KCrS2 in R-3m by r2SCAN and HSE06 → centre of the most intense infrared absorption band 290 cm-1, band strength A of the most intense IR absorption 914 km/mol, total IR intensity 1130 km/mol, ωLO,max 356 cm-1
BaAg2SnTeSe3 in P1 by r2SCAN+rVV10 and r2SCAN → centre of the most intense infrared absorption band 234 cm-1, band strength A of the most intense IR absorption 144 km/mol, total IR intensity 1035 km/mol, ωLO,max 245 cm-1
MgZn3O4 in Pmn21 by r2SCAN → centre of the most intense infrared absorption band 410 cm-1, band strength A of the most intense IR absorption 1168 km/mol, total IR intensity 3988 km/mol, ωLO,max 630 cm-1
MnInTeO6 in Pc by r2SCAN+U and HSE06 → centre of the most intense infrared absorption band 429 cm-1, band strength A of the most intense IR absorption 1428 km/mol, total IR intensity 7525 km/mol, ωLO,max 781 cm-1
Sr2Ti7O16 in R-3 by r2SCAN → centre of the most intense infrared absorption band 302 cm-1, band strength A of the most intense IR absorption 11476 km/mol, total IR intensity 42588 km/mol, ωLO,max 762 cm-1
GdFeO3 (gadolinium ferrite) in Pnma by r2SCAN+U and HSE06 → centre of the most intense infrared absorption band 305 cm-1, band strength A of the most intense IR absorption 843 km/mol, total IR intensity 5154 km/mol, ωLO,max 651 cm-1
Cs4SrSn3Se9 in R3 by r2SCAN+rVV10 and r2SCAN → centre of the most intense infrared absorption band 255 cm-1, band strength A of the most intense IR absorption 400 km/mol, total IR intensity 2156 km/mol, ωLO,max 265 cm-1
BaPtF6 (barium hexafluoridoplatinate(IV)) in R-3 by r2SCAN → centre of the most intense infrared absorption band 552 cm-1, band strength A of the most intense IR absorption 770 km/mol, total IR intensity 1558 km/mol, ωLO,max 613 cm-1
Cu4ZnFeGe2S8 in Amm2 by r2SCAN and HSE06 → centre of the most intense infrared absorption band 355 cm-1, band strength A of the most intense IR absorption 387 km/mol, total IR intensity 2929 km/mol, ωLO,max 383 cm-1
CeHf3O8 in P1 by r2SCAN → centre of the most intense infrared absorption band 338 cm-1, band strength A of the most intense IR absorption 2115 km/mol, total IR intensity 13472 km/mol, ωLO,max 751 cm-1
CsNa2Be6(BO3)5 in C2 by r2SCAN → centre of the most intense infrared absorption band 1308 cm-1, band strength A of the most intense IR absorption 2454 km/mol, total IR intensity 22758 km/mol, ωLO,max 1479 cm-1
CdZnTe2 in R3m by r2SCAN+rVV10 and r2SCAN → centre of the most intense infrared absorption band 160 cm-1, band strength A of the most intense IR absorption 186 km/mol, total IR intensity 530 km/mol, ωLO,max 195 cm-1
BaSr2TiO5 in Immm by r2SCAN → centre of the most intense infrared absorption band 309 cm-1, band strength A of the most intense IR absorption 2165 km/mol, total IR intensity 10203 km/mol, ωLO,max 667 cm-1
SrBi2O4 in C2/m by r2SCAN+rVV10 and r2SCAN → centre of the most intense infrared absorption band 215 cm-1, band strength A of the most intense IR absorption 1644 km/mol, total IR intensity 5554 km/mol, ωLO,max 688 cm-1
güggenite (Cu2MgO3) by PBEsol+U → centre of the most intense infrared absorption band 450 cm-1, band strength A of the most intense IR absorption 1262 km/mol, total IR intensity 3292 km/mol, ωLO,max 603 cm-1
BiGaAl2Se6 in C2/c by r2SCAN+rVV10 and r2SCAN → centre of the most intense infrared absorption band 411 cm-1, band strength A of the most intense IR absorption 949 km/mol, total IR intensity 2914 km/mol, ωLO,max 444 cm-1
LuScO3 (lutetium scandium oxide) in P63cm by r2SCAN → centre of the most intense infrared absorption band 288 cm-1, band strength A of the most intense IR absorption 812 km/mol, total IR intensity 4568 km/mol, ωLO,max 709 cm-1
MnTi2S6 in P-3m1 by r2SCAN+U+rVV10 and HSE06 → centre of the most intense infrared absorption band 166 cm-1, band strength A of the most intense IR absorption 8165 km/mol, total IR intensity 9457 km/mol, ωLO,max 408 cm-1
Ag2BeSiS4 in I-4 by r2SCAN → centre of the most intense infrared absorption band 522 cm-1, band strength A of the most intense IR absorption 1235 km/mol, total IR intensity 3560 km/mol, ωLO,max 569 cm-1
CsCl-type CsAu in Pm-3m by r2SCAN → centre of the most intense infrared absorption band 57 cm-1, band strength A of the most intense IR absorption 52.0 km/mol, total IR intensity 52.0 km/mol, ωLO,max 74 cm-1
BiMnO3 in C2/c by r2SCAN+U and PBEsol+U → centre of the most intense infrared absorption band 311 cm-1, band strength A of the most intense IR absorption 804 km/mol, total IR intensity 5396 km/mol, ωLO,max 607 cm-1
LiMnAs in P4/nmm by r2SCAN and HSE06 → centre of the most intense infrared absorption band 258 cm-1, band strength A of the most intense IR absorption 421 km/mol, total IR intensity 817 km/mol, ωLO,max 409 cm-1
Ca2BiScO6 in P21/c by r2SCAN → centre of the most intense infrared absorption band 539 cm-1, band strength A of the most intense IR absorption 897 km/mol, total IR intensity 9151 km/mol, ωLO,max 686 cm-1
C4H8ClLiO2 in P212121 by r2SCAN+rVV10 and r2SCAN → centre of the most intense infrared absorption band 419 cm-1, band strength A of the most intense IR absorption 189 km/mol, total IR intensity 1686 km/mol, ωLO,max 3117 cm-1
Li2(BH4)(NH2) in R-3 by r2SCAN → centre of the most intense infrared absorption band 2418 cm-1, band strength A of the most intense IR absorption 379 km/mol, total IR intensity 2831 km/mol, ωLO,max 3490 cm-1
beta-platinic oxide by r2SCAN → centre of the most intense infrared absorption band 676 cm-1, band strength A of the most intense IR absorption 341 km/mol, total IR intensity 950 km/mol, ωLO,max 731 cm-1
Zn2MnTa2O8 in C2/c by r2SCAN+U and HSE06 → centre of the most intense infrared absorption band 301 cm-1, band strength A of the most intense IR absorption 1293 km/mol, total IR intensity 11747 km/mol, ωLO,max 847 cm-1
IrV3O9 in C2/c by r2SCAN+U → centre of the most intense infrared absorption band 796 cm-1, band strength A of the most intense IR absorption 5022 km/mol, total IR intensity 21594 km/mol, ωLO,max 976 cm-1
AuV3O9 in C2/c by r2SCAN → centre of the most intense infrared absorption band 722 cm-1, band strength A of the most intense IR absorption 4591 km/mol, total IR intensity 18853 km/mol, ωLO,max 1060 cm-1
KFe3(SO4)2(OH)6 in R-3m by r2SCAN+U and HSE06 → centre of the most intense infrared absorption band 3557 cm-1, band strength A of the most intense IR absorption 3932 km/mol, total IR intensity 21616 km/mol, ωLO,max 3614 cm-1
Sr3Ni2O6 in R-3c by r2SCAN+U and HSE06 → centre of the most intense infrared absorption band 256 cm-1, band strength A of the most intense IR absorption 1288 km/mol, total IR intensity 6155 km/mol, ωLO,max 623 cm-1
C18H20CuN4O6 in P-1 by r2SCAN+rVV10 and HSE06 → centre of the most intense infrared absorption band 2950 cm-1, band strength A of the most intense IR absorption 9640 km/mol, total IR intensity 18388 km/mol, ωLO,max 3211 cm-1